Simulation summary

When Sn2Si3C4Ge (P3m1) (uniaxial strain ε = +0.5% along [11-20]) is calculated with PET-MAD-S 1.6 (machine-learned potential) (remark: without LO-TO splitting), the highest zone-center phonon is 862 cm⁻¹.